CsZnTiOF5 (Imma) / r²SCAN shifted to the HSE06 gap / long-wavelength index of refraction 1.66 / ε_∞ 2.76 / refractive index at 589 nm 1.69 / zero-frequency electronic birefringence Δn(0) 0.247 / birefringence (λ = 589 nm) 0.288 / V_d 30
CeIrSiH (P4/nmm) / r²SCAN / atomic volume 16 Å³/atom